* a-SiO2 with 4.1 F/nm², etch step (*O)2SiF2 + Cl2(g) → (*O)SiClF2 + *OCl (Cl2 breaking the Si-O back bond), bonded neighbors of one Si in the initial state: F (1.56 Å), F (1.58 Å), O (1.60 Å), O (1.61 Å), lateral cell area 1.45 nm²: r2SCAN+rVV10 (remark: not checked against measurements; one patch of a glass that a learned potential made; one site of one small amorphous model; the surface is metastable, as it has a lower form) adsorption energy before reaction (negative if bound) -0.37 eV, reaction energy (from the separated reactants to the product) 1.38 eV, reaction energy (from the separated reactants to the product, at the best site found) 1.21 eV